beta-silicon nitride (space group P6_3/m), germanium–germanium defect pair (Ge_Si–Ge_Si) by HSE06 -> transition level above valence band (0/-2) 4.66 eV, transition level below conduction band (0/-2) 1.11 eV
tetragonal BaZnPF (space group P4/nmm), substitutional oxygen impurity at the phosphorus site (O_P) by HSE06 -> transition level above valence band (+1/0) 1.21 eV, transition level below conduction band (+1/0) 0.01 eV
alpha-quartz silica, sulfur–nitrogen defect pair (S_O–N_O) by HSE06 -> transition level above valence band (+1/0) 3.15 eV, transition level below conduction band (+1/0) 4.63 eV, transition level above valence band (0/-1) 3.72 eV, transition level below conduction band (0/-1) 4.06 eV
TiSn7O16 (space group Immm), Al on Ti's site by HSE06 (remark: further charges may be stable) -> transition level above valence band (0/-1) 0.62 eV, transition level below conduction band (0/-1) 2.77 eV
monoclinic MgCd2Te3 (space group Cc), vacancy on the tellurium sublattice (V_Te), Wyckoff position 4a (0.37, 0.08, 0.12) by r2SCAN+rVV10 with HSE06 band edges (remark: further charges may be stable) -> transition level above valence band (+2/0) 0.99 eV, transition level below conduction band (+2/0) 1.16 eV, transition level above valence band (0/-2) 1.84 eV, transition level below conduction band (0/-2) 0.31 eV
monoclinic Bi2AsS2 (space group C2/m), substitutional fluorine impurity at the sulfur site (F_S), Wyckoff site 4i, x = 0.33, y = 0, z = 0.42 by HSE06 -> transition level above valence band (+1/0) 0.68 eV, transition level below conduction band (+1/0) 0.00 eV
cubic TaRuAs (space group F-43m), substitutional tin impurity at the arsenic site (Sn_As) by HSE06 -> transition level above valence band (0/-1) 0.01 eV, transition level below conduction band (0/-1) 1.32 eV
monoclinic lanthanum oxyorthosilicate (La2SiO5) (space group C2/c), hydrogen at an interstitial site (H_i) by DD-RSH-CAM -> transition level above valence band (+1/-1) 5.31 eV, transition level below conduction band (+1/-1) 2.59 eV
monoclinic Bi10O12(SeO4)3 (space group C2), substitutional lead impurity at the bismuth site (Pb_Bi), Wyckoff position 4c at (0.24, 0.5, 0.82) by DD-RSH-CAM (remark: further charges may be stable) -> transition level above valence band (+2/-1) 1.69 eV, transition level below conduction band (+2/-1) 3.13 eV
trigonal barium zincate (BaZnO2) (space group P3_121), vacancy on the barium sublattice (V_Ba) by r2SCAN with HSE06 band edges (remark: further charges may be stable) -> transition level above valence band (-1/-2) 1.00 eV, transition level below conduction band (-1/-2) 2.93 eV
rhombohedral ordered In0.5Al0.5As (space group R3m), substitutional magnesium impurity at the indium site (Mg_In) by r2SCAN+rVV10 with HSE06 band edges -> transition level above valence band (0/-1) 0.04 eV, transition level below conduction band (0/-1) 1.34 eV
L-Mg2NF, magnesium interstitial (Mg_i) by HSE06 (remark: further charges may be stable) -> transition level above valence band (+2/0) 3.25 eV, transition level below conduction band (+2/0) 0.35 eV
orthorhombic GeAsSe (space group Pnna), substitutional fluorine impurity at the selenium site (F_Se) by r2SCAN+rVV10 with HSE06 band edges -> transition level above valence band (+1/0) 1.16 eV, transition level below conduction band (+1/0) 1.11 eV, transition level above valence band (0/-1) 1.20 eV, transition level below conduction band (0/-1) 1.07 eV
Ag2MgSnS4 (space group P-42m), Mg on Sn's site by r2SCAN with HSE06 band edges (remark: further charges may be stable) -> transition level above valence band (-1/-2) 1.06 eV, transition level below conduction band (-1/-2) 0.54 eV
corundum-type indium oxide, vacancy on the indium sublattice (V_In) by r2SCAN with HSE06 band edges (remark: further charges may be stable) -> transition level above valence band (+3/+2) 0.50 eV, transition level below conduction band (+3/+2) 2.23 eV, transition level above valence band (+2/+1) 1.21 eV, transition level below conduction band (+2/+1) 1.52 eV
monoclinic ZnSnSbAs (space group Cc), substitutional carbon impurity at the arsenic site (C_As) by DD-RSH-CAM -> transition level above valence band (0/-1) 0.01 eV, transition level below conduction band (0/-1) 0.57 eV
orthorhombic yttrium molybdate (Y2Mo3O12) (space group Pba2), yttrium interstitial (Y_i) by HSE06 -> transition level above valence band (+3/+2) 3.00 eV, transition level below conduction band (+3/+2) 2.03 eV
orthorhombic Sr2TbAlSe5 (space group Cmc2_1), substitutional magnesium impurity at the aluminum site (Mg_Al) by r2SCAN+rVV10 with HSE06 band edges (remark: 4f levels left out) -> transition level above valence band (0/-1) 0.56 eV, transition level below conduction band (0/-1) 1.90 eV
monoclinic bismuth oxyselenide (Bi2O2Se) (space group C2/c), substitutional fluorine impurity at the selenium site (F_Se) by r2SCAN+rVV10 with HSE06 band edges -> transition level above valence band (+1/0) 1.61 eV, transition level below conduction band (+1/0) 0.00 eV
2H-tungsten disulfide (space group P6_3/mmc), substitutional indium impurity at the tungsten site (In_W) by DD-RSH-CAM (remark: further charges may be stable) -> transition level above valence band (0/-1) 0.48 eV, transition level below conduction band (0/-1) 1.14 eV
gallium nitride (GaN), tin–calcium defect pair (Sn_Ga–Ca_Ga) by HSE06 -> transition level above valence band (+1/0) 0.23 eV, transition level below conduction band (+1/0) 2.96 eV
cadmium telluride (CdTe), indium–gallium defect pair (In_Cd–Ga_Cd) by HSE06 -> transition level above valence band (+2/0) 1.35 eV, transition level below conduction band (+2/0) 0.16 eV
gallium arsenide (GaAs), nitrogen–arsenic defect pair (N_As–As_Ga) by r²SCAN (remark: at or just beyond a band edge in HSE06) -> transition level above valence band (+1/0) -0.23 eV
monoclinic ordered Hf0.5Zr0.5O2 (space group Pc), magnesium–gallium defect pair (Mg_Hf–Ga_Hf), ordered arrangement of the alloy atoms by r²SCAN (remark: some electrons of Ga_Hf–Mg_Hf(-5) may be the host's own; Ga_Hf–Mg_Hf(-5) may not be converged; the host may rearrange around Ga_Hf–Mg_Hf(-5)) -> transition level above valence band (-3/-5) 4.74 eV
orthorhombic barium digermanate (BaGe2O5) (space group Cmce), hydrogen at an interstitial site (H_i) by DD-RSH-CAM -> transition level above valence band (+1/-1) 5.11 eV, transition level below conduction band (+1/-1) 0.40 eV
wollastonite (calcium metasilicate) (space group P-1), substitutional nitrogen impurity at the oxygen site (N_O), Wyckoff site 2i, x = 0.27, y = 0.32, z = 0.28 by HSE06 -> transition level above valence band (+2/+1) 0.63 eV, transition level below conduction band (+2/+1) 6.03 eV, transition level above valence band (+1/0) 1.42 eV, transition level below conduction band (+1/0) 5.24 eV, transition level above valence band (0/-1) 2.78 eV, transition level below conduction band (0/-1) 3.88 eV
orthorhombic Ag2CdSnSe2S2 (space group Fmm2), vacancy on the cadmium sublattice (V_Cd) by r2SCAN+rVV10 with HSE06 band edges -> transition level above valence band (0/-1) 0.25 eV, transition level below conduction band (0/-1) 0.65 eV, transition level above valence band (-1/-2) 0.30 eV, transition level below conduction band (-1/-2) 0.61 eV
chalcopyrite cadmium tin phosphide, tin-on-cadmium antisite defect (Sn_Cd) by DD-RSH-CAM (remark: further charges may be stable) -> transition level above valence band (+2/+1) 1.18 eV, transition level below conduction band (+2/+1) 0.05 eV
cubic scandium oxide (space group Ia-3), fluorine–aluminum defect pair (F_O–Al_Sc) by r²SCAN -> transition level above valence band (+1/0) 4.46 eV, transition level above valence band (0/-1) 4.56 eV
tetragonal ordered Mg0.25Hg0.25Zn0.5Se (space group I-42m), vacancy on the zinc sublattice (V_Zn) by HSE06 (remark: further charges may be stable) -> transition level above valence band (+2/0) 0.42 eV, transition level below conduction band (+2/0) 1.56 eV, transition level above valence band (0/-2) 0.81 eV, transition level below conduction band (0/-2) 1.17 eV
triclinic CaSn2F6 (space group P-1), substitutional oxygen impurity at the fluorine site (O_F), Wyckoff site 2i, x = 0.41, y = 0.94, z = 0.11 by HSE06 (remark: further charges may be stable) -> transition level above valence band (+3/+1) 0.38 eV, transition level below conduction band (+3/+1) 3.92 eV, transition level above valence band (+1/-1) 1.64 eV, transition level below conduction band (+1/-1) 2.66 eV
silicon (Si), cobalt at an interstitial site (Co_i) by HSE06 -> transition level above valence band (+1/0) 1.09 eV, transition level below conduction band (+1/0) 0.05 eV [experiment: Si (Fd-3m): defect level above the valence band = 0.31 eV (for Co, donor, assigned to interstitial Co, site assignment unconfirmed)]